Computed values

Calculations on hcp Tm [P63/mmc] with RPBE (remark: 4f moments left out) yield a spin magnetic moment of Tm of 0.00 μ_B. In the lab, it shows an ordered moment of 7 μB (hexagonal, for Tm, neutron diffraction).

Calculations on rocksalt TmTe [Fm-3m] (4f electrons in the valence) with RPBE yield a spin magnetic moment of Tm of 1.13 μ_B.